First-principles data

LDA run on Mo4GaGeC2 [P-6m2], (11-20) surface, 4.6 Å film finished: density of states within about 0.2 eV of the Fermi level = 0.720 states/eV per atom
r2SCAN-L run on Ti2SiAsTe2 [P-4m2] finished: density of states within about 0.2 eV of the Fermi level = 0.353 states/eV per atom